DFT results

DFT (PBEsol) gives MgLi₂SiSe₄ (space group I4̄2m) an elastic stiffness constant C13 of 29.06 GPa, an elastic stiffness constant C33 of 44.05 GPa, an elastic stiffness constant C44 of 16.68 GPa, a Poisson's ratio (Voigt–Reuss–Hill average) of 0.330, a longitudinal wave velocity of the polycrystalline aggregate of 4.070 km/s and a speed of sound (shear waves, polycrystal) of 2.052 km/s.

DFT (PBEsol) gives ScTaP2 (space group R-3m) an elastic stiffness constant C13 of 108.9 GPa, an elastic stiffness constant C33 of 217.5 GPa, an elastic stiffness constant C44 of 123.3 GPa, a Poisson's ratio (Voigt–Reuss–Hill average) of 0.257, a longitudinal wave velocity of the polycrystalline aggregate of 5.988 km/s and a speed of sound (shear waves, polycrystal) of 3.423 km/s.

AM05 predicts that BaMgAg₂ (space group R3̄m) has an elastic stiffness constant C13 of 19.71 GPa, an elastic stiffness constant C33 of 52.56 GPa, an elastic stiffness constant C44 of 16.03 GPa, a Poisson's ratio (Voigt–Reuss–Hill average) of 0.277, a longitudinal wave velocity of the polycrystalline aggregate of 3.371 km/s and a speed of sound (shear waves, polycrystal) of 1.872 km/s.

DFT (PBEsol) gives Ba₄SbBiO (space group I4mm) an elastic stiffness constant C13 of 19.79 GPa, an elastic stiffness constant C33 of 54.46 GPa, an elastic stiffness constant C44 of 15.90 GPa, a Poisson's ratio (Voigt–Reuss–Hill average) of 0.263, a longitudinal wave velocity of the polycrystalline aggregate of 3.168 km/s and a speed of sound (shear waves, polycrystal) of 1.798 km/s.